Calculated properties

- CH2CH adsorbed on Hf/N-terminated HfN(100): rev-vdW-DF2 (remark: the program warned about an electronic state) shortest bond from adsorbate C to surface Hf 2.34 Å, longest C-H bond length within the adsorbate 1.11 Å, C-C bond length within the adsorbate 1.37 Å
- Pd_4/θ-TaN(0001)-Ta (clean surface, Ta-terminated), lowest heaped or upright form: PBEsol shortest Pd-Pd distance within the cluster 2.62 Å, shortest distance to a surface Ta atom 2.59 Å, net Bader charge on the cluster -1.93 e, net Hirshfeld spin moment on the cluster 0.0 μB, adhesion energy against the free cluster frozen in this shape (positive if bound) 11.87 eV
- a-InGaZnO (In:Ga:Zn = 5:1:3), O atom (neighbours Zn at 2.05 Å (which has 4 O), In at 2.15 Å (6 O), In at 2.21 Å (5 O), In at 2.27 Å (6 O); 2.4 Å from the defect) at an O vacancy (charge +2; the missing O was bonded to 4 In; nearest metals In at 2.2 Å, In at 2.4 Å, In at 2.4 Å, In at 2.4 Å and Zn at 3.6 Å): r²SCAN with half a core hole (remark: such values missed their lab check; a learned potential made the glass) shift of the onset of the O K-edge absorption (relative to the same atom without the defect) 0.12 eV, shift of the centroid of the O K-edge absorption (relative to the same atom without the defect) -0.36 eV
- the aqueous equilibrium [BiF3(H2O)2] + F⁻ ⇌ [BiF4(H2O)]⁻ + H2O: PBE0-D3(BJ)/SMD//B3LYP-D4 with no outer waters (remark: the same calculation in ωB97M-V/SMD missed its lab check; the method's mean absolute error on like measurements is 8.8 log units) log10 of the binding constant at 25 °C 12.2
- amorphous In-Ga-Zn oxide (In:Ga:Zn = 1:1:4), Ga atom (bonded to 4 O; 3.44 Å from the defect) at an O vacancy holding one H (charge +1; as H on metal; the missing O was bonded to 2 Ga and 1 Zn; nearest metals Zn at 1.9 Å, Ga at 1.9 Å, Ga at 1.9 Å, Ga at 3.2 Å and Ga at 3.4 Å): HSE06 on r²SCAN geometries (remark: such values missed their lab check; a learned potential made the glass) quadrupole coupling C_Q of ⁷¹Ga 31.3 MHz
- amorphous Si3N4 with 4.3 NH2 and 4.3 NH per nm², carrying the product of RuO4 → RuO4* (with new covalent bonds), reaction RuO2(μ-O)2* + H2 → (RuO2(μ-O)2·H2)* (with its H-H bond parted), 1.16 nm² cell: r²SCAN+rVV10 (remark: one patch of a glass that a learned potential made; the precursor's own reaction is doubtful; the slab has a lower form) H-O distance at the transition state (a bond that the reaction forms, shorter of two) 1.44 Å, H-O distance at the transition state (a bond that the reaction forms, longer of two) 1.93 Å, H-H distance at the transition state (a bond that the reaction breaks) 0.83 Å, lower bound on the transition state's imaginary frequency 838 cm-1, zero-point correction to the transition-state energy (relative to the separated reactants) 0.08 eV
- the reaction Al(CH3)I* → Al(CH3)* + I* on Al-terminated Al3Ti(110): rev-vdW-DF2 (remark: this method missed its lab check; the top lies below the separated reactants or products) activation barrier from the adsorbed reactant 0.04 eV
- gaseous AsOI2⁺, singlet, rearranged, cation of: diiodooxoarsenic: ωB97X-D3(BJ) zero-point energy 0.117 eV
- hydroxylated monoclinic ZrO2(-111), with 4.5 bridging OH per nm², Xe atom (no bond to the surface) of reacted XeF2 (split into Xe (with no bond to the surface) and 2 × F (on Zr)), coverage 0.75 per nm²: HSE06 ΔSCF on r²SCAN+rVV10 geometries (remark: not checked against measurements; other products may be lower) core-level Xe 3d5/2 binding-energy shift (relative to Xe bonded to 2 F in gaseous XeF2) -4.76 eV
- the gas-phase reaction LaCp2(NEt2) → LaCp2 + NEt2: a collision-limit estimate on r²SCAN-D4//PBE0-D3(BJ) (remark: not checked against measurements) log10 of an upper bound on the high-pressure rate constant in s⁻¹ (200 °C) -16.0, log10 of an upper bound on the high-pressure rate constant in s⁻¹ (300 °C) -9.8, log10 of an upper bound on the high-pressure rate constant in s⁻¹ (400 °C) -5.5
- amorphous InGaZnO4 (cooled at 270 K/ps), O atom (bonded to 1 In and 2 Ga at 1.84 to 2.24 Å), defect-free, quenched sample 3: r²SCAN with semicore states (remark: such values missed their lab check; a learned potential made the glass) quadrupole coupling C_Q of ¹⁷O 4.11 MHz
- MeNH2 adsorbed on bare CoSi2(111), ending in a Si-Co-Si trilayer, coverage 0.91 per nm², intact: r²SCAN+rVV10 deformation energy of the surface 0.06 eV, deformation energy of the adsorbate 0.04 eV, interaction energy of the deformed adsorbate and surface -1.58 eV, nonlocal dispersion term of the adsorption energy -0.24 eV